Simulation summary

| formula | symmetry | system | functional | isotropic ¹⁴N hfcc [MHz] | b(¹⁴N) in A∥ = a + 2b [MHz] | ¹⁴N quadrupole coupling constant e²qQ/h [MHz] | asymmetry of the EFG tensor | spin-up minus spin-down electron count in the atom's Voronoi cell [electrons] | integrated s spin density inside the atomic PAW sphere [electrons] |
|---|---|---|---|---|---|---|---|---|---|
| β-Si3N4 | P6_3/m | C interstitial (C_i), charge +1, spin 1/2, about C1 symmetry, nucleus: N with 1 C at 1.36 Å and 2 Si at 1.72 Å, 1.36 Å from the atom with the most spin | hybrid DFT (HSE06) | -3.05 | 3.70 | -3.56 | 0.33 | 0.053 | -0.001 |